When Ni impurity in the (111) Σ7 twist grain boundary of FCC Cu (one solute per 1.16 nm² of boundary area) is calculated with RPBE (remark: the same calculation in r2SCAN missed its lab check), the impurity segregation energy from substitutional solution in bulk copper, energetically most favourable site (negative if bound) is 0.01 eV.